Calculated properties

Ca<sub>2</sub>GaAl<sub>2</sub> (space group C2/m), Sn dopant on a Ga site (Sn<sub>Ga</sub>), substituted fraction x = 1/6 | HSE06 | DOS within ~0.4 eV of E<sub>F</sub>: 0.320 states/eV per atom